Calculated properties

* a free-standing (011) film of 16 cation layers cut from polar orthorhombic (Pca21) HfO2, polar axis c, bare, faces named by its polarization as cut: r2SCAN+rVV10 (remark: not checked against measurements; the film left that phase as it relaxed, and what it became depends on the search; the phase may yet survive in DFT; a lower form may have been missed) effective co-ordination number of cation layer 7, counting inwards from the face with positive bound polarisation charge 6.3, effective co-ordination number of cation layer 8, counting inwards from the face with positive bound polarisation charge 6.3, effective co-ordination number of cation layer 9, counting inwards from the face with positive bound polarisation charge 6.3, effective co-ordination number of cation layer 10, counting inwards from the face with positive bound polarisation charge 6.3, effective co-ordination number of cation layer 11, counting inwards from the face with positive bound polarisation charge 6.4, effective co-ordination number of cation layer 12, counting inwards from the face with positive bound polarisation charge 6.3
* Pca2_1 Hf0.5Zr0.5O2 (101) slab in vacuum (8 cation layers), alternating hafnium and zirconium planes, polar direction c, 1 by 2 cell of area 74 Å² in which the positive face gains 3 OH⁻ and the negative face gains 3 H⁺: r2SCAN+rVV10 (remark: not checked against measurements) effective co-ordination number of cation layer 7, counting inwards from the face with positive bound polarisation charge 6.4, effective co-ordination number of cation layer 8, counting inwards from the face with positive bound polarisation charge 5.1